Calculated properties

(101) surface of α-cristobalite SiO₂ bearing 2.4 trimethylsiloxy and 2.4 OH groups per square nanometer, C atom (in a molecule with no bond to the surface; bonded to 3 H and O; one of 3 alike) of intact adsorbed SiPh(OMe)3, coverage 0.61 per nm² by PBEsol ΔSCF on r²SCAN+rVV10 geometries (remark: not checked against measurements; one of several forms of this termination) → C 1s core-level shift vs. C bonded to 3 H and O in gas-phase SiPh(OMe)3 -0.81 eV
amorphous HfO₂ surface at a coverage of 6.7 OH per nm², surface O atom (bonded to Hf, and to Si of the adsorbate; accepting an H bond from O; level with the adsorbate-free surface's top heavy atom) beside reacted SiH3Cl (split into SiH3 (on O) and Cl (on Hf)), coverage 0.84 per nm² by PBEsol ΔSCF on r²SCAN+rVV10 geometries (remark: its lab check passed, but had no case like this; one small patch, and a learned potential made the glass; other products may be lower) → O 1s binding energy (referenced to the vacuum level of the adsorbate-free surface, calibrated to one measured line) 535.85 eV, XPS chemical shift of O 1s from the substrate component 1.33 eV
Co [Fm3̄m, no. 225], in shear on (111) along [11-2], other stresses relaxed by GGA-PBEsol (remark: past the first instability in PBEsol) → d_min(Co–Co) at peak stress (neighbor pairs of the unstrained lattice) 2.41 Å, length of the longest original Co–Co bond at the stress maximum 2.62 Å
bare monoclinic-phase ZrO₂ (1̄11) substrate, surface Zr atom (bonded to 6 O, and to F of the adsorbate; 1.1 Å below the adsorbate-free surface's top heavy atom) beside intact adsorbed CHF3, coverage 0.75 per nm² by r²SCAN ΔSCF on r²SCAN+rVV10 geometries (remark: its lab check passed, but had no case like this; its calibration, in a metal, may not carry over; less sure for a transition metal in a compound) → Zr 3d5/2 binding energy (referenced to the vacuum level of the adsorbate-free surface, calibrated to one measured line) 186.94 eV
(0001)-oriented β-Si₃N₄ with 6.0 F per nm² and 6.0 NH per nm², O atom (bonded to C and Hf; accepting an H bond from N; one of 4 alike) of intact adsorbed Hf(OMe)4, coverage 0.67 per nm² by PBEsol ΔSCF on r²SCAN+rVV10 geometries (remark: not checked against measurements; at best metastable, as a reacted form is lower) → EB(O 1s) − EB(O 1s of O bonded to C and Hf in Hf(OMe)4 gas) -0.59 eV
cyclo[CH₂CH₂CH₂CHCH]* → cyclo[CH₂CH₂CHCHCH]* + H* step on η2-CuAl(001) (Al/Cu termination, axes b < c < a) by harmonic transition-state theory on RPBE//rev-vdW-DF2 → log10 of the forward rate constant in s⁻¹ at 200 °C 2.1, log10 of the forward rate constant in s⁻¹ at 300 °C 4.0, log10 of the forward rate constant in s⁻¹ at 400 °C 5.4, log₁₀(k_−1/s⁻¹), reverse step, per site with θ = 1 for each reacting adsorbate, T = 300 °C 7.0, log10 of the reaction probability per gas-surface collision at 300 °C -10.7
non-crystalline In-Ga oxide of metal composition In:Ga = 1:2, O atom (bonded to 2 In and 2 Ga at 1.87 to 2.36 Å), defect-free, quenched sample 7 by r2SCAN meta-GGA (remark: such values missed their lab check; a learned potential made the glass) → ¹⁷O quadrupolar coupling constant C_Q 2.39 MHz, ηQ 0.84
intermediate of the gas-phase abstraction MoI4 + CH3 → MoI3 + CH3I, quartet, with both the old and the new bonds, off the path by ωB97X-D3(BJ) → r(Mo–I) of the scissile bond 2.66 Å, bond order (Mayer) of the Mo–I bond broken on going from reactants to products 0.71, d(C–I) for the bond formed by the reaction 2.12 Å, C-I Mayer bond order (bond formed by the reaction) 1.01
amorphous InGaZnO4 (cooled at 270 K/ps), In atom (bonded to 6 O; 3.12 Å from the defect) at an O vacancy with one H 2.7 Å away (charge -1; as H on metal; the missing O was bonded to 1 In, 1 Ga and 1 Zn; the metals nearest to the vacant site are In at 1.3 Å, Ga at 1.6 Å, Zn at 2.7 Å, In at 3.1 Å and Ga at 3.4 Å) by HSE06 on r²SCAN geometries (remark: such values missed their lab check, which had only other elements; a learned potential made the glass; metals trap two of the electrons, and in HSE06 such forms are almost never as stable as charge +1) → ¹¹⁵In NQCC (C_Q) 199 MHz
YAG (Y₃Al₅O₁₂) [Ia3̄d, no. 230], point defect Pb(Al), on the 16a site with 6 O neighbours at a mean 1.92 Å by DD-RSH-CAM (remark: spin-orbit coupling matters here, and is left out; the host's gap may be too wide; this method missed its lab check) → charge-state transition level (+1/−1) referenced to the VBM 5.08 eV, charge-state transition level (+1/−1) under the CBM 3.00 eV
HfZrO₄ [Pc, no. 7], Si(Hf)–F(O), polar orthorhombic phase, Hf and Zr in alternate (001) planes, charge +1, at a 3-fold site of O, C1 symmetry, local vibrational mode: the 2nd highest of 3, mainly a stretch of O-Si by RPBE at r²SCAN's lattice (remark: its lab check passed, but had no case like this) → ν_harm 906 1/cm
GaP, Mg(Ga)–Mg(Ga), charge -1, spin 1/2, about C2v symmetry, nucleus: Ga with 4 P at 2.33 to 2.37 Å, 4.47 Å from the atom with the most spin, mean of 4 alike by DD-PBE0 on HSE06 geometries (remark: probably depends on the cell's size) → spin density integrated over the atom's Voronoi cell 0.000 electrons
ZrN [Fm-3m], Rh migration by the interstitial mechanism by r2SCAN meta-GGA (remark: not checked against measurements) → migration energy for three-dimensional diffusion 0.53 eV, transition-state solution energy of Rh, highest saddle, vs. elemental bulk Rh 8.25 eV, E_int − E_min, with E_int for the true interstitial and E_min for the lowest-energy form, on a host site 0.29 eV, interstitial migration energy Em along a path that never takes a substitutional site 0.24 eV
bare wurtzite ZnO(10-10), reaction Ta(NMe2)5 → Ta(NMe2)4* + NMe2* (dissociative adsorption), 1.34 nm² cell by RPBE//r²SCAN+rVV10 (remark: r2SCAN+rVV10 missed its lab check on barriers; a lower path may exist; crowded by its periodic images) → barrier height referenced to the adsorbed state 0.21 eV, ETS − E(separated reactants) 1.34 eV, Ea,rev 0.99 eV, ΔE‡_overall, largest rise from any state to a subsequent one 1.34 eV
pristine Ir(111), band of the umbrella of CH3 bonded to N (mixed with the antisymmetric deformation of CH3 bonded to N; 7 modes per cell) at the reacting site after the step Hf(NMe2)4 → Hf(NMe2)3* + NMe2*, 1.0 nm² cell by r²SCAN+rVV10 (remark: such values missed their lab check in r2SCAN+rVV10; the product may have lower forms) → minimum harmonic wavenumber among the band's modes 1399 1/cm, highest harmonic frequency in the band 1448 1/cm
Ge(100)-(2×1):H with H–Ge–Ge–H dimers, C atom (in C2H5Zn; bonded to 3 H and C) of the adsorbed product of the step Ge-H* + ZnEt2 → Ge-ZnEt* + C2H6, coverage 0.78 per nm² by HSE06 ΔSCF on r²SCAN+rVV10 geometries (remark: its lab check passed, but had no case like this; the product may have lower forms) → C 1s binding energy (referenced to the vacuum level of the adsorbate-free surface, calibrated to one measured line) 289.24 eV
Ge impurity in the Σ7 (0001) twist GB of hcp Ru, substituting for Ru 1.1 Å from the boundary plane, one solute atom per 1.33 nm² by r2SCAN meta-GGA (remark: this method missed its lab check) → solute segregation energy, referenced to a substitutional site in bulk Ru (negative values favour segregation) -0.45 eV
reaction Mo(CH2CHCH2)Cp(CO)2* → Mo(cyclo[CCHCHCHCH])(CH2CHCH2)(CO)2* + H* on Mo(110) precovered with 9.1 NH per nm², 1.75 nm² cell by RPBE//rev-vdW-DF2 (remark: the layer has a lower arrangement that the search missed; the barrier may be too high, as the path starts above the reactants' lowest state; the layer rearranges into a higher form than its reference, and a lower one may exist) → transition-state level on the energy profile, with the gas-phase reactant as zero 3.41 eV, ΔETS relative to the clean surface (gas-phase reference for both) 4.46 eV
a Ga vacancy near the interface of Al2O3 on As-terminated In0.5Ga0.5As(001), 2.4 Å into the In0.5Ga0.5As from interface 2, the lower As-terminated (001) face of In0.5Ga0.5As against Al2O3, at a site bonded to 4 As by TASK (remark: one site in one model; one charge is only metastable; the defect moves or rebonds away from this site; not converged with the cell's size; the same calculation in HSE06 missed its lab check) → Et − Ev (+3/+1), In₀.₅Ga₀.₅As -0.45 eV, Et − Ev (+2/+1), In₀.₅Ga₀.₅As -1.39 eV, Et − Ev (-1/-2), In₀.₅Ga₀.₅As 1.19 eV
Zn- and W-codoped o-Hf₀.₅Zr₀.₅O₂ (Pca2₁), Zn at 3.12% and W at 3.12% of the cation sublattice, stress-free, one quasi-random Hf15Zr15ZnWO64 cell, uniform polarization reversal with oxygen crossing the cation planes, through Pbcm by DFT-LDA (remark: the same calculation in r2SCAN+rVV10 missed its lab check; real films switch at far lower fields) → intrinsic Ec from the steepest slope of the path (forward) 16.1 MV/cm, backward intrinsic coercive field (maximum-slope estimate from the switching path) 16.0 MV/cm
oxidation of the Si-Si bond in the silicon cluster model SiH(SiH₃)₂-SiH₃ by H₂O₂ in aqueous solution, 1 further explicit water, etchant at 1 mol/L, multistep oxidation by ωB97M-V/C-PCM//B3LYP-D4 (remark: this method missed its lab check; the change with temperature is unreliable) → log10 k (Eyring, per bond, k in s⁻¹, 80 °C, 1 M etchant) -11.0
reaction cyclo[C(CH3)N(CH3)SiHN(CH3)]* → SiHN(C(CH3)(NCH3))(CH3)* on Ni/Si-terminated NiSi(010) (axes b < a < c) by RPBE//rev-vdW-DF2 (remark: not checked against measurements) → reaction energy at infinite separation of the adsorbed species -0.14 eV
amorphous mixed oxide of indium, gallium and zinc in the atomic proportions 1:1:2, O atom (bonded to 1 In, 1 Ga and 1 Zn; 2.74 Å from the defect) at an O vacancy holding two H (charge 0; as two H on metals; the missing O was bonded to 1 Ga and 2 Zn; nearest metals Ga at 1.9 Å, Zn at 1.9 Å, Zn at 2.1 Å, Zn at 3.1 Å and Ga at 3.3 Å) by r2SCAN meta-GGA (remark: not checked against measurements; a learned potential made the glass; with the core hole its sign may differ) → ΔEB(O 1s, initial state) with respect to the pristine-film O average 0.14 eV, initial-state contribution to the O 1s binding energy shift, referenced to the same atom with no defect present -0.08 eV
bare 4H-SiC(11-20), etch step COF2(g) → CO (on 1 C) + 2 F (each on 1 Si) (COF2 breaking its C-F bond), 1.07 nm² cell by HSE06-D3(BJ)//r²SCAN+rVV10 (remark: not checked against measurements) → adsorption energy E_ads prior to reaction, with negative values for exothermic adsorption -0.34 eV, ΔE from the separated reactants to the product -4.67 eV
amorphous In-Ga oxide (In:Ga = 1:5), Ga atom (bonded to 4 O at 1.83 to 1.91 Å) (the lower in coupling of 2 such), defect-free, quenched sample 5 by HSE06 on r²SCAN geometries (remark: such values missed their lab check; a learned potential made the glass) → quadrupole interaction constant C_Q of the ⁷¹Ga nucleus -17.0 MHz
cubic Y₂O₃, point defect Zn(Y), charge +2, spin 3/2, on the Y site with 6 O at a mean 2.28 Å, about C3 symmetry, nucleus: O with 4 Y at 2.26 to 2.31 Å, 2.82 Å from the atom with the most spin, mean of 3 alike by DD-PBE0 on HSE06 geometries (remark: a lower, rearranged state exists; the ground state is unsure) → a_iso(¹⁷O) -1.09 MHz, anisotropic part b of the ¹⁷O hyperfine interaction (A∥ = a_iso + 2b) -1.58 MHz, ¹⁷O quadrupole coupling constant -0.79 MHz, spin density integrated over the atom's Voronoi cell 0.025 electrons
stack of two WSSe monolayers with opposing dipoles (S-W-Se/Se-W-S) in the AbA BcB arrangement, at -4% biaxial strain, sites lettered from the bottom, anions in capitals by optB86b-vdW (remark: not checked against measurements; sensitive to the choice of valence shells) → interlayer distance between facing atomic planes 3.303 Å
bare rutile SnO2(110), band of the Mo-O stretch of O bonded to Mo and Sn (one mode per cell) at the reacting site after the step MoO2Cl2 → MoO2Cl* + Cl*, 1.3 nm² cell by GGA-PBEsol (remark: the product may have lower forms) → average length of the stretching bonds 1.789 Å
wurtzite GaN [P63mc], Cd on Ga's site next to interstitial F, charge -1, C1 but nearly Cs symmetry by r2SCAN meta-GGA → average distance between the defect F atom and 2 neighboring Ga atoms 2.022 Å, net spin magnetic moment 1 Bohr magnetons
non-crystalline In-Zn oxide of metal composition In:Zn = 1:3, Zn atom (bonded to 4 O; 3.96 Å from the defect) at an O vacancy with one H 3.4 Å away (charge -1; as H on metal; the missing O was bonded to 4 Zn; the metals nearest to the vacant site are In at 1.8 Å, Zn at 1.9 Å, Zn at 1.9 Å, Zn at 2.7 Å and Zn at 3.1 Å) by r2SCAN meta-GGA (remark: not checked against measurements; a learned potential made the glass; it may ionize in a larger cell; metals trap two of the electrons, and in HSE06 such forms are almost never as stable as charge +1; without the cell's charged background, about 0.2 eV higher per unit of positive charge; with the core hole its sign may differ) → ΔEB(Zn 1s, initial state) with respect to the pristine-film Zn average -0.26 eV, initial-state contribution to the Zn 1s binding energy shift, referenced to the same atom with no defect present 0.06 eV
α-Al₂O₃ [R3̄c, no. 167], Hᵢ–Zn(Al), charge +2, spin 1, about C1 symmetry, nucleus: Al with 6 O at 1.83 to 2.02 Å, 2.0 Å from the atom with the most spin by HSE06 hybrid DFT (remark: the isotropic part lacks core polarization) → ²⁷Al isotropic hyperfine coupling constant -12.6 MHz, ²⁷Al anisotropic hyperfine constant b (A∥ = a + 2b) -0.48 MHz
HfCp(NH)Cl3 adsorbed on Hf/N-terminated HfN(100) by rev-vdW-DF2 → sum of net atomic Bader charges over the adsorbate -1.42 e, work function change upon adsorption at one adsorbate per 1.54 nm² 0.18 eV, highest harmonic vibrational frequency of the adsorbate 3420 1/cm